{"compound": "monoclinic Al4P3As", "space_group": "Cm, monoclinic", "system": "-1.2% uniaxial strain parallel to [010]", "method": "MACE-MPA-0 (machine-learned potential)", "energy relative to the unstrained cell [meV/atom]": 1.122, "uniaxial stress, positive in tension [GPa]": -1.409}
{"compound": "trigonal CaMg2Sb2", "space_group": "P-3m1, trigonal", "method": "PW91", "formation energy [eV per atom]": -0.8}
{"compound": "rhombohedral Mo2S3Se", "space_group": "R3m, rhombohedral", "system": "(0001) biaxial strain, ε = -2%", "method": "PBE+D3(BJ)", "strain normal to the (0001) plane [%]": 1.112}
{"compound": "cubic SrHF (strontium hydride fluoride)", "space_group": "F-43m, cubic", "method": "DFT (PBEsol)", "volume [Å³ per atom]": 16}
{"compound": "hexagonal FeSb (iron monoantimonide)", "space_group": "P6_3/mmc, hexagonal", "system": "ferromagnetic (10-10) planes stacked antiferromagnetically", "method": "DFT (PBE)", "magnetic moment [μB per atom]": 0.0}
{"compound": "TaNb3S8", "space_group": "R3m", "method": "DFT-LDA", "shear modulus (Hill average) [GPa]": 33.63, "Young's modulus (Hill average) [GPa]": 85.56, "elastic constant C11 [GPa]": 198.5, "elastic constant C12 [GPa]": 66.25, "elastic constant C13 [GPa]": 14.10, "elastic constant C33 [GPa]": 70.27}
{"compound": "trigonal MgZnO2", "space_group": "P3m1, trigonal", "method": "DFT (PBE)", "formation energy [eV per atom]": -2.1}
{"compound": "trigonal Mg3SSeTe", "space_group": "P3m1, trigonal", "method": "DFT (PBE)", "hole mass (harmonic mean over directions) [m_e]": 0.471}
{"compound": "Cd4SSeTe2", "space_group": "Pm", "method": "r2SCAN meta-GGA", "electron effective mass [electron masses]": 0.11}
{"compound": "orthorhombic Ca4Fe6ReO16", "space_group": "Fmm2, orthorhombic", "method": "PBE+U", "lattice constant a [Å]": 14.00, "lattice constant b [Å]": 14.01, "lattice constant c [Å]": 9.642}
{"compound": "monoclinic Ni3Au2Ag3Sn4", "space_group": "P2/m, monoclinic", "method": "DFT (PBE)", "mean distance from the Ni site to its 12 nearest neighbours [Å]": 2.959}
{"compound": "trigonal WTaS4", "space_group": "P-3m1, trigonal", "method": "DFT-LDA", "remark": "doubtful", "density of states within about 0.4 eV of the Fermi level [states/eV per atom]": 0.323}
{"compound": "monoclinic Cs3MnO3", "space_group": "P2_1/c, monoclinic", "method": "PBE+U", "volume [Å³ per atom]": 25}
{"compound": "rhombohedral BiRuO3", "space_group": "R3m, rhombohedral", "method": "r2SCAN+rVV10", "magnetic moment [μB per atom]": 0.2}
{"compound": "ZB indium phosphide", "system": "+2.4% strain along the [001] axis, no transverse cell relaxation", "method": "GFN1-xTB (tight binding)", "energy relative to the unstrained cell [meV/atom]": 4.241, "uniaxial stress, positive in tension [GPa]": 2.097}
{"compound": "Ba2PbHf3O9", "space_group": "P4/mmm", "system": "+1.5% biaxial strain in the (110) plane, other dimensions held", "method": "DFT (PBE)", "remark": "doubtful", "hole mass (harmonic mean over directions) [m_e]": 1.671}
{"compound": "W2SSe3", "system": "freestanding sheet", "method": "DFT (PBE)", "work function [eV]": 5.1}
{"compound": "rhombohedral SnGeSSe", "space_group": "R3m, rhombohedral", "method": "PET-OMAD-S (machine-learned potential)", "shear modulus (Hill average) [GPa]": 25.39, "Young's modulus (Hill average) [GPa]": 64.26, "elastic constant C11 [GPa]": 90.48, "elastic constant C12 [GPa]": 26.57, "elastic constant C13 [GPa]": 33.44, "elastic constant C33 [GPa]": 53.43}
{"compound": "tetragonal LaAlSi", "space_group": "I4_1md, tetragonal", "method": "PET-OMat-S (machine-learned potential)", "formation energy [eV per atom]": -0.7}
{"compound": "tetragonal ZrNbO4", "space_group": "P4/mmm, tetragonal", "system": "+1.6% uniaxial strain parallel to [001]", "method": "DFT (PBE)", "mean transverse strain [%]": -0.314}
{"compound": "trigonal Sc2Ge2Te5", "space_group": "P-3m1, trigonal", "method": "rev-vdW-DF2", "electron effective mass [electron masses]": 0.50}
{"compound": "monoclinic BaAgMnF6", "space_group": "Cc, monoclinic", "method": "r2SCAN meta-GGA", "computed gap between filled and empty bands at the mesh's k-points, which can be wider than the band gap (0 if under 0.1 eV) [eV]": 1.01}
{"compound": "rhombohedral AgTiS2", "space_group": "R3m, rhombohedral", "system": "in the AgZrS2 lattice", "method": "r2SCAN meta-GGA", "magnetic moment [μB per atom]": 0.2}
{"compound": "trigonal SnSi2", "space_group": "P3m1, trigonal", "method": "DFT (PBEsol)", "lattice constant a [Å]": 4.105, "lattice constant c [Å]": 10.08, "density [g/cm³]": 3.946, "mean distance to the nearest neighbour [Å]": 2.467, "shortest distance from Sn to another atom [Å]": 2.548}